Calculated properties

Compound	Symmetry	System	Theory	Nearest-neighbor P-S distance (charge state +3) [Å]	Nearest-neighbor P-S distance (charge state +1) [Å]	Nearest-neighbor P-S distance (charge state 0) [Å]	Nearest-neighbor P-S distance (charge state -1) [Å]
Ge4Se3S	P-1	interstitial P, an ordered alloy	DD-RSH-CAM	2.07	2.07	2.04	2.05